First-principles data

monoclinic Sr2Ti2Ir4Ga (space group C2/m) was studied in PBE, where its mean distance from the Ti site to its 5 nearest neighbours equals 2.602 Å.

monoclinic La2ScTiO6 (space group Pm) was studied in PBEsol, where its mean distance from the Ti site to its 5 nearest neighbours equals 1.969 Å.